Simulation summary

r2SCAN meta-GGA gives Mg2Co2Al [#71] a compression modulus of 84 GPa. r2SCAN meta-GGA gives Mg4PdAg5 [#12] an absorptive part of the interband relative permittivity at 3 eV of 6.1 and an absorptive part of the interband relative permittivity at 5 eV of 3.3.